[r2SCAN+U] ClF2KMn (P4/mmm, tetragonal): hole mass (in the ab plane) = 4.2 m_e
[DFT-r2SCAN] As2O6Zn3 (Pbam, orthorhombic): hole mass (along a) = 2.2 m_e, hole mass (along b) = 2.4 m_e, hole mass (along c) = 2.4 m_e
[r2SCAN+rVV10] InSbSr2Te5 (Cmc2_1, orthorhombic): hole mass (along a) = 0.24 m_e, hole mass (along c) = 0.27 m_e, hole mass (along b) = 5.0 m_e
[r2SCAN+rVV10] C12H12BiI3N2 (P-1, triclinic): hole mass (at 11° from a) = 1.3 m_e, hole mass (at 20° from [10−1]) = 4.4 m_e, hole mass (at 7° from the normal to the ac plane) = 19 m_e
[DFT-r2SCAN] K2LaO4Pu (P2/m, monoclinic): hole mass (along b) = 12 m_e, hole mass (at 4° from a) = 35 m_e
[r2SCAN+U] perovskite ErMnO3: hole mass (along b) = 1.8 m_e, hole mass (along a) = 2.6 m_e, hole mass (along c) = 4.7 m_e
[DFT-r2SCAN] IMoO6Rb (Pna2_1, orthorhombic): hole mass (along a) = 3.0 m_e, hole mass (along c) = 5.0 m_e, hole mass (along b) = 8.2 m_e
[r2SCAN+rVV10] CsSrAsCl6 (P312): hole mass (in the ab plane) = 24 m_e, hole mass (along c) = 8.3 m_e
[r2SCAN+rVV10] PCl5 (P4/n): hole mass (in the ab plane) = 3.3 m_e
[r2SCAN+rVV10] CuSrTe3Y (P2_1/m, monoclinic): hole mass (along b) = 0.27 m_e, hole mass (at 9° from [101]) = 2.7 m_e, hole mass (at 5° from [10−1]) = 21 m_e
[DFT-r2SCAN] AgAsS4Sn (Imma, orthorhombic): hole mass (along a) = 0.76 m_e, hole mass (along b) = 1.5 m_e, hole mass (along c) = 4.6 m_e
[r2SCAN+rVV10] Cl5ErLiRb (C2/c, monoclinic): hole mass (along b) = 4.9 m_e, hole mass (at 2° from the normal to the bc plane) = 5.7 m_e, hole mass (at 2° from c) = 19 m_e